DFT results

- Sr$_{2}$H$_{4}$SeS$_{3}$ (Cm), ε_[001] = -3%, uniaxial: r2SCAN+D3(BJ) lowest zone-center optical phonon frequency (negative if imaginary) 32.07 cm-1
- ZrVCN (R$\bar{3}$m), keeping the VTiCN lattice: HSE06 calculated bandgap energy 0.00 eV
- AlTlCu$_{2}$S$_{4}$ (I$\bar{4}$2m): PBEsol bulk elastic modulus 77 GPa
- SnGe9 (Imm2): HSE12 average volume per atom 23.9 Å3/atom
- SnSi$_{5}$C$_{6}$ (P31m): PBEsol+D3 calculated lowest direct band-gap energy E$_{dir}$ 2.308 eV
- CuK$_{4}$P$_{2}$S$_{8}$ (P$\bar{1}$): LDA maximum spin magnetic moment on a single atom 0.325 μ_B
- ZnPtHfMg (F$\bar{4}$3m), under an applied pressure of 5 GPa: LAK density of states within about 0.2 eV of the Fermi energy 0.390 states/eV per atom, avg. Fermi velocity v$_{F}$ 4.494 10⁵ m/s
- Mo$_{2}$W$_{4}$TiTa (P$\bar{4}$m2): HSE06 (remark: doubtful: it includes the strain energy of another functional's geometry) formation energy -0.09 eV/atom
- Bi$_{2}$LaLi$_{2}$Na (P$\bar{3}$m1): PET-OMat-S (machine-learned potential) formation energy -0.69 eV/atom
- Cd$_{2}$PbSSe$_{2}$ (P3m1): r2SCAN average volume per atom 24.0 Å3/atom
- full-Heusler SnPd$_{2}$Sc: HSE06 density of states within about 0.2 eV of the Fermi energy 0.359 states/eV per atom, avg. Fermi velocity v$_{F}$ 6.653 10⁵ m/s
- LaScIn2O6 (R-3), on the lattice of LaAlIn2O6: DSH calculated bandgap energy 6.05 eV
- TiSr$_{2}$GeO$_{6}$ (Fm$\bar{3}$m): LDA (remark: without LO-TO splitting) highest phonon wavenumber at q = 0 (without LO–TO splitting) 853 cm-1
- MoHf$_{2}$Sb (P4/mmm): HSE12s density of states within about 0.2 eV of the Fermi energy 0.601 states/eV per atom, avg. Fermi velocity v$_{F}$ 4.482 10⁵ m/s
- AgCaGeSi$_{2}$ (I4mm): r2SCAN c-axis resistivity scaling figure of merit (ρ$_{0λ}$) 68.16 10⁻¹⁶ Ω m²
- Cs$_{2}$TeS$_{2}$ (Cmc2$_{1}$): PET-OMat-S (machine-learned potential) (remark: without LO-TO splitting) highest phonon wavenumber at q = 0 (without LO–TO splitting) 341 cm-1